{"formula": "VLa2O5", "sg": "Pnma", "xc": "r²SCAN+U", "ΔHf [eV/atom]": -3.4}
{"formula": "Cu2Eu3Se4", "sg": "C2/c", "xc": "r2SCAN meta-GGA", "ΔHf [eV/atom]": -1.5}